Q: What does DFT-r2SCAN give for orthorhombic Al3In2P3Sb2 (Imm2)?
A: The mean distance from Al to its 4 nearest neighbours is 2.520 Å.